First-principles data

When Bi incorporated on the Nb sublattice (Bi_Nb) in Nb3Te4 in #176 (1 of 12 replaced) is calculated with DFT (PBEsol), the substitution energy is 2.53 eV. When Cd substituting for Sb in a sheet of ScSbSe3 (1 in 4) is calculated with DFT (r2SCAN), the substitution energy is -0.13 eV. We ran hybrid DFT (HSE06) on Lu substituting for Y in fergusonite YNbO4 in C2/c (1 in 4) (remark: doubtful: it includes the strain energy of another functional's geometry) and found that its substitution energy is 0.35 eV. When Hg incorporated on the Zn sublattice (Hg_Zn) (4-fold site) in KZn4P3 in #166 (1 of 16 replaced) is calculated with hybrid DFT (HSE06) (remark: doubtful: it includes the strain energy of another functional's geometry), the substitution energy is 0.93 eV. We ran DFT (PBEsol) on Ge incorporated on the Sn sublattice (Ge_Sn) in Pb5SnS5Se in #156 (1 of 4 replaced) and found that its substitution energy is 0.52 eV. When I substituting for Cl in Cs2AgAuCl2Br4 in I4/mmm (1 in 8) is calculated with DFT (r2SCAN), the substitution energy is 0.65 eV. We ran PET-MAD-S 1.6 (machine-learned potential) on Si incorporated on the In sublattice (Si_In) in RbInAs in #12 (1 of 12 replaced) and found that its substitution energy is 1.14 eV. We ran DFT (r2SCAN) on Ru incorporated on the Ir sublattice (Ru_Ir) in rutile-type IrO2 (1 of 8 replaced) (remark: doubtful) and found that its substitution energy is -0.96 eV. We ran DFT (r2SCAN) on Sb incorporated on the Hg sublattice (Sb_Hg) in Ag2HgSiS4 in #31 (1 of 4 replaced) and found that its substitution energy is 1.16 eV. We ran MACE-MPA-0+D3(BJ) (machine-learned potential) on P incorporated on the Se sublattice (P_Se) (site 3 of 3) in TiSe3 in #11 (1 of 24 replaced) and found that its substitution energy is 0.98 eV. When Ge incorporated on the Bi sublattice (Ge_Bi) in Cs2Sr2AsBi in #99 (1 of 4 replaced) is calculated with r2SCAN+D3(BJ), the substitution energy is 2.12 eV. When Pt incorporated on the Ag sublattice (Pt_Ag) in Sr6AgCu in #163 (1 of 4 replaced) is calculated with DFT (PBEsol), the substitution energy is -1.63 eV. When Hf incorporated on the Ti sublattice (Hf_Ti) (site 2 of 4) in Ti5NbC3 in #12 (1 of 20 replaced) is calculated with hybrid DFT (HSE06), the substitution energy is 0.36 eV. When Hf substituting for Al in rhombohedral LaAlO3 in R-3c (1 in 8) is calculated with WC (remark: doubtful: it includes the strain energy of another functional's geometry), the substitution energy is 1.65 eV. When Ti incorporated on the Hf sublattice (Ti_Hf) in HfNbWC3 in #156 (1 of 4 replaced) is calculated with SG4 (remark: doubtful: the cells may differ in a second way, such as a distortion that only some of them made, so their differences needn't come from the stated change), the substitution energy is 0.06 eV. When Fe incorporated on the Co sublattice (Fe_Co) in CuCoSnS4 in #74 (1 of 4 replaced) is calculated with DFT (PBEsol), the substitution energy is 0.14 eV.